Simulation summary

Compound; Space group; System; Theory; Remark; Result; expt.
Pb₃CdSe₄; R3̄m; indium substituting for lead (site 1 of 2), 1 in 12; DFT (PBE); -; calculated gap between filled and empty levels 0.000 eV; -
TaWN2; P-6m2; O substituting for N, 5.56% O; DFT (PBE); -; density of states within about 0.4 eV of the Fermi level 0.399 states/eV per atom; -
HfGeO₄ (hafnium germanate); Cmmm; (010) surface, 10.0 Å film; DFT (PBE); -; surface energy 1.19 J/m2; -
ZrSi2; Fddd; (110) surface, 6.6 Å film; DFT (PBEsol); -; density of states within about 0.2 eV of the Fermi level 0.584 states/eV per atom; -
Cu₂O (cuprous oxide); Pn3̄m; (111) surface, 9.8 Å film; DFT (PBEsol); -; electron affinity 4.29 eV; Cu2O (cuprite, Pn-3m): electron affinity 3.1 eV (300 K, approximate value)
L1₁-ordered PtCu; -; (101̄0) surface, 6.3 Å film; DFT (PBE); -; density of states within about 0.2 eV of the Fermi level 0.839 states/eV per atom; -
CsCl-type MgLa; -; (110) surface, 16.8 Å film; MACE-MPA-0 (machine-learned potential); -; surface energy 0.68 J/m2; -
Mo2AsP; Pmn21; -; DFT (r2SCAN); -; density of states within about 0.2 eV of the Fermi level 0.476 states/eV per atom; -
Heusler LiPd₂Ge; Fm3̄m; neutral missing palladium atom, 32-atom cell; LAK; -; density of states within about 0.4 eV of the Fermi level 0.375 states/eV per atom; -
MoSeTe; P6̄m2; neutral selenium antisite on the molybdenum site (next to 6 Se), 24-atom cell; rev-vdW-DF2; doubtful; "net spin moment of the cell 0.215 μB; largest spin moment on one atom 0.078 μB"; -
6H-zinc sulfide; P6₃mc; (101̄0) surface, 7.7 Å film; DFT (LDA); -; electron affinity 4.13 eV; ZnS (phase not stated): electron affinity 3.9 eV (300 K)
FeCo; Pm3̄m; (110) surface, 5.9 Å film; DFT (PBEsol); -; work function 4.96 eV; -
Bi₄Sb₂STe₈; P1̄; germanium substituting for bismuth (next to 2 S and 4 Te), 1 in 8; r²SCAN+rVV10; -; "lattice constant a 4.274 Å; lattice constant b 10.66 Å; lattice constant c 11.30 Å; mean distance from the doped site to its 6 nearest neighbours 3.038 Å; change in volume per atom -1.894 %"; -
ordered MnSi₀.₅Ge₀.₅; P2₁; -; SevenNet-l3i5 (machine-learned potential); without LO-TO splitting; highest zone-center phonon 397 cm-1; -
SnGe5Si2; P3m1; neutral Ge vacancy (site 2 of 5), 32-atom cell; DFT (LDA); -; density of states within about 0.4 eV of the Fermi level 0.073 states/eV per atom; -
BaSrZn₂Ge₂; P6̄m2; yttrium substituting for barium, 1 in 4; DFT (PBE); -; "lattice constant a 4.366 Å; lattice constant c 9.362 Å; mean distance from the doped site to its 12 nearest neighbours 3.420 Å; change in volume per atom -3.677 %"; -